Formula, Symmetry, System, measured, Method, Remark, Valence band maximum below the vacuum level [eV]
CdAs, Pbca, "(001) surface, 8.2 Å film", -, GGA-PBE, -, 4.54
trigonal B2NP (11-20) surface, #156, 7.2 Å thick, -, optB88-vdW, -, 5.17
In4AlP2As3, R3m, "(11-20) surface, 8.5 Å film", -, GGA-PBE, -, 5.12
monoclinic Hf2ZrS6, #12, "two-dimensional (2D) nanosheet, 1L", -, HSE06@PBE, -, 6.90
trigonal Cu2InAlO4 (10-10) surface, #164, 8.0 Å thick, -, LDA, -, 5.28
stishovite (SiO2), -, "(100)-oriented surface, 12.7 Å thick", SiO2 (amorphous): ionisation energy = 9.4 eV, PBE+D3, -, 8.53
monoclinic Ge2NPO (010) surface, #9, 6.2 Å thick, -, HSE06@PBE, -, 6.25
Si3As3N, P63/m, "(0001) surface, 7.7 Å film", -, GGA-PBEsol, -, 4.73
rhombohedral CdZnSe2 (11-20) surface, #160, 6.3 Å thick, -, revPBE+D3(BJ), -, 5.56
tetragonal FeSbO4 (110) surface, #109, 7.1 Å thick, -, GGA-PBE, -, 6.15
CuPt-ordered InAlP2, R3m, "(11-20) surface, 12.1 Å film", -, r2SCAN+SOC, -, 5.68
PbI2, -, two-dimensional (2D) nanosheet, -, HSEsol, -, 6.91
rhombohedral Bi2SeTe2, #160, "two-dimensional (2D) nanosheet, number of layers: 3", -, rev-vdW-DF2, doubtful, 5.88
monoclinic As4S3Se3, #8, "two-dimensional (2D) nanosheet, number of layers: 2", -, PBE+D4, doubtful, 5.23
rhombohedral CdZnO2 (11-20) surface, #160, 5.1 Å thick, -, GGA-PBE, -, 5.67
orthorhombic Al5PAs4 (100) surface, #44, 6.0 Å thick, -, RPBE, -, 5.12
Janus SnSSe, -, "two-dimensional (2D) nanosheet, number of layers: 2", -, GGA-PBEsol, doubtful, 6.36
monoclinic In3Ga2Sb5 (100) surface, #5, 20.1 Å thick, -, GGA-PBEsol, -, 4.63
rhombohedral CsICl2 (11-20) surface, #166, 6.0 Å thick, -, HSE06@PBE, -, 6.75
rhombohedral BiSbTe3, #160, "two-dimensional (2D) nanosheet, 1L", -, PBE+D3(BJ), -, 5.05
rhombohedral LiAlS2 (11-20) surface, #160, 9.4 Å thick, -, vdW-DF-cx, -, 5.88
CdO, -, "thin film exposing the (110) face, around 14 angstroms thick, outermost cadmium swapped out for magnesium", -, GGA-PBE, -, 5.08
hexagonal-diamond Ge (10-11) surface, -, "hydrogen-terminated film, 7.8 Å thick", -, GGA-PBE, -, 4.63
tetragonal CsLiBr2 (100) surface, #129, 10.5 Å thick, -, HSE06@PBE, -, 6.89